{"formula": "InGaZnO4 (amorphous, low density, 5.53 g/cm³)", "case": "O atom (bonded to 2 In and 1 Ga; 2.84 Å from the defect) at interstitial H (charge -1; as H on metal; nearest metals In at 1.9 Å, In at 2.0 Å, In at 3.6 Å, In at 3.7 Å and In at 3.7 Å)", "xc": "DFT-r2SCAN", "remark": "not checked against measurements; a learned potential made the glass; usually not the lowest form at this charge; without the cell's charged background, about 0.2 eV higher per unit of positive charge; with the core hole its sign may differ", "initial-state O 1s core-level binding energy shift relative to the O average in the defect-free film [eV]": -0.15, "initial-state O 1s core-level shift (CLS) from the same atom's binding energy in the pristine structure [eV]": -0.24}